{"compound": "Sc3AlGe2", "space_group": "Immm", "method": "DFT-r2SCAN", "interband ε2 (0.5 eV)": 21, "interband ε2 (0.75 eV)": 23, "interband ε2 (1 eV)": 22, "interband ε2 (1.25 eV)": 18, "interband ε2 (1.5 eV)": 19, "interband ε2 (2 eV)": 16}
{"compound": "V4GaAsN2", "space_group": "P-6m2, No. 187", "method": "DFT-r2SCAN", "states at the Fermi level per eV per atom of its element (V 3d)": 0.95, "states at the Fermi level per eV per atom of its element (Ga 4s)": 0.023, "states at the Fermi level per eV per atom of its element (Ga 4p)": 0.13, "states at the Fermi level per eV per atom of its element (As 4s)": 0.013, "states at the Fermi level per eV per atom of its element (As 4p)": 0.15, "states at the Fermi level per eV per atom of its element (N 2p)": 0.079}